Within HSE06-D3(BJ)//r2SCAN+rVV10, MoO2Cl2 adsorbed on a full inhibitor layer of butanethiol (bound by BuSH → C4H9S* + H*; 0.7 per nm²) on dehydrated amorphous SiO2 with 1.4 free OH groups per nm² and strained, exposed Si atoms (1.45 nm² cell) (remark: not checked against measurements; one patch of a glass that a learned potential made; the slab has a lower form) is found to have an E_ads of the molecule (negative = bound) of -0.81 eV.